Calculated properties

When InFeO$_3$ (R32, rhombohedral) (under an applied pressure of 4 GPa) is calculated with DFT-PBE, the computed bandgap energy is 0.9 eV.